Computed values

C12H14N2 (space group P21) | r2SCAN+rVV10 | distance to the next valence band 0.00 eV
KCeTe2 (space group R-3m) | r2SCAN+rVV10 | band centre from the valence band top (filled shells, Te 5s) -10.44 eV | electrons per atom (filled shells, Te 5p) 4.8 | band centre from the valence band top (filled shells, Te 5p) -2.03 eV
LaTaN2 (space group R-3m) | DFT-r2SCAN | mean Bader charge (La) 1.30 e | mean Bader charge (Ta) 2.28 e | mean Bader charge (N) -1.79 e
Sr2MnFeO6 (space group Fm-3m) | r2SCAN+U | elastic constant (C11) 270 GPa | elastic constant (C12) 88.2 GPa | elastic constant (C44) 107 GPa